Computed values

formula & symmetry & functional & result & lab value \\
\hline
MgS & P63mc & r2SCAN & calculated density 2.06 g/cc; signed distance to the hull of all other phases (positive above) 27 meV atom⁻¹; crystal binding energy relative to isolated atoms 3.98 eV/atom & MgS (Fm-3m): density 2.68 g/cm³ (pycnometry), cohesive energy 4 eV per atom (from formation heats) \\
Rh2PtSn & P4/mmm, tetragonal & r2SCAN & calculated density 13.95 g/cc; crystal binding energy relative to isolated atoms 5.29 eV/atom; density of states at the Fermi energy 0.73 per eV per atom & - \\
Na2TlAgBr4 & P4/mmm, tetragonal & r2SCAN & calculated density 4.82 g/cc; signed distance to the hull of all other phases (positive above) 84 meV atom⁻¹; crystal binding energy relative to isolated atoms 2.74 eV/atom & - \\
RaBaNi2O6 & P-6m2, hexagonal & r2SCAN+U & calculated density 7.03 g/cc; signed distance to the hull of all other phases (positive above) 4 meV atom⁻¹ & - \\
KGa4 & I4/mmm, tetragonal & r2SCAN & calculated density 4.94 g/cc; crystal binding energy relative to isolated atoms 2.63 eV/atom; density of states at the Fermi energy 0.27 per eV per atom & - \\
La3ThSb2 & P-4m2, tetragonal & r2SCAN & calculated density 7.48 g/cc; crystal binding energy relative to isolated atoms 4.75 eV/atom; density of states at the Fermi energy 0.885 per eV per atom & - \\
Ge(NH2)2 & Pbcn & r2SCAN+rVV10 & calculated density 2.63 g/cc; signed distance to the hull of all other phases (positive above) 69 meV atom⁻¹; crystal binding energy relative to isolated atoms 3.53 eV/atom & - \\
LiCdF3 & R3c, rhombohedral & r2SCAN & calculated density 5.09 g/cc; signed distance to the hull of all other phases (positive above) 46 meV atom⁻¹; crystal binding energy relative to isolated atoms 3.78 eV/atom & - \\
PdIn2Sn2 & P4bm, tetragonal & PBE & calculated density 7.79 g/cc; signed distance to the hull of all other phases (positive above) 30 meV atom⁻¹; crystal binding energy relative to isolated atoms 3.16 eV/atom; density of states at the Fermi energy 0.50 per eV per atom & - \\
CuTaS2 & P63/mmc & r2SCAN & calculated density 7.23 g/cc; crystal binding energy relative to isolated atoms 5.30 eV/atom; density of states at the Fermi energy 0.034 per eV per atom & - \\
Rb2TlSbI6 & I4/m, tetragonal & r2SCAN+rVV10 & calculated density 4.54 g/cc; signed distance to the hull of all other phases (positive above) 43 meV atom⁻¹; crystal binding energy relative to isolated atoms 2.51 eV/atom & - \\
Li4NCl & R-3m, rhombohedral & r2SCAN & calculated density 1.71 g/cc; signed distance to the hull of all other phases (positive above) -8 meV atom⁻¹ & - \\